B3LYP-D4/C-PCM with no outer waters gives [Zn(H₃SiO₄)₂(H₂O)₃] dissolved in water (trigonal bipyramidal, singlet, ligand bound by 2 O, protonated at O ×6; ligand, in any protonation state: silicate) a largest harmonic vibrational wave number ν̃ of 3832 1/cm.

PBEsol on r²SCAN+rVV10 geometries gives rutile-structured TiO₂ with Ti-site C substitution (1 in 8 f.u.) (stress-free, space group Cm, the ideal rutile cell's axes a ≤ b) (remark: not checked against measurements) an average BEC of O along a of -2.56 e, an average Born dynamical charge of O along b of -2.54 e and a site-averaged BEC of O along c of -3.34 e.

LDA on r²SCAN+rVV10 geometries gives a free-standing (111) film of 5 cation layers cut from polar orthorhombic (Pca21) HfO2 (polar axis c, with 2 × (O replaced by NH) on each face per 45 Å² cell) (remark: not checked against measurements; sensitive to the arrangement of H) a vacuum level step across the film (positive-polarization side minus negative-polarization side) of -1.40 eV.

HSE06 gives a triply O-backbonded Si dangling bond near the interface of nitrogen-incorporated SiO₂ on Si(110) (6.1 Å into the amorphous SiO2 from interface 1) (remark: one site in one model; one charge is only metastable; a lower electronic state wasn't relaxed; a little of the charge lies in the stack's own bands; has a partly filled orbital; this method missed its lab check) a Fermi energy relative to the Si VBM at which charge states 0 and -1 are equally stable of 2.06 eV.

r²SCAN+rVV10 gives trichloro(cyclopentadienyl)hafnium adsorbed on bare Cu(111) (0.88 nm² cell) an energy change on adsorption of the intact molecule (negative if bound) of -1.17 eV.

r²SCAN gives a Zn atom (bonded to 4 O; 3.39 Å from the defect) at an O vacancy holding two H (charge +2; as one H on metal and a hydroxyl; the missing O was bonded to 3 Ga; nearest metals Ga at 1.6 Å, Ga at 2.0 Å, Ga at 2.7 Å, Ga at 3.4 Å and Ga at 3.4 Å) in gallium zinc oxide (amorphous, 2 Ga per 1 Zn) (remark: not checked against measurements; a learned potential made the glass; includes a lasting rearrangement of the glass; without the cell's charged background, about 0.2 eV higher per unit of positive charge; with the core hole its sign may differ) a ΔEB(Zn 1s, initial state) with respect to the pristine-film Zn average of 0.33 eV and a ΔEB(Zn 1s, initial state) with respect to the same site in the defect-free cell of -0.08 eV.

ωB97M-V/SMD//B3LYP-D4 predicts that the aqueous oxidation of the Si-Si bond of Si(SiH3)2(OH)-SiH3 (a cluster model of silicon) by ClO⁻ (3 further explicit waters, etchant at 1 mol/L, multistep oxidation) (remark: this method missed its lab check) has a ΔGRC relative to isolated reactants (T = 25 °C) of 17.9 kJ/mol, a Gibbs energy of activation Δ‡G for TS1 measured from the isolated reactants (formation of the Si-O bond, 25 °C) of 40.3 kJ/mol, a Gibbs energy of the uncleaved intermediate referenced to infinitely separated reactants at 25 °C of 30.5 kJ/mol, a Gibbs energy of the second transition state relative to the separated reactants (Si-O forms, Si-Si breaks and O-Cl breaks, 25 °C) of 44.6 kJ/mol and a Gibbs free energy of the product complex relative to the separated reactants at 25 °C of -479.3 kJ/mol.

transition-state theory on PBE0-D3(BJ) gives the gas-phase reaction GaMe3 + NH3 → GaMe2(NH2) + CH4 (remark: not checked against measurements; the barrier from the reactants' complex may be much higher) a decadic logarithm of the rate per molecule (s⁻¹) at T = 200 °C with 100 Pa of the co-reactant of -4.4, a decadic logarithm of the rate per molecule (s⁻¹) at T = 300 °C with 100 Pa of the co-reactant of -3.1 and a decadic logarithm of the rate per molecule (s⁻¹) at T = 400 °C with 100 Pa of the co-reactant of -2.2.